Simulation summary

| Crystal | Space group | Method | K_0 [GPa] |
|---|---|---|---|
| η-Sn4Au | Ccce | PBEsol | 63 |
| MoWS4 | P-3m1 | r²SCAN+rVV10 | 57 |
| B3ON2F | Pmmn | r²SCAN+rVV10 | 55 |
| V15F32 | P-1 | r2SCAN | 108 |
| VCrLi2O4 | P2/m | r²SCAN+U | 134 |
| Bi4SnAs3 | R3m | r2SCAN | 31 |
| cubic CdO2 | - | r2SCAN | 127 |
| Pa2U2C3 | C2/m | r2SCAN | 90 |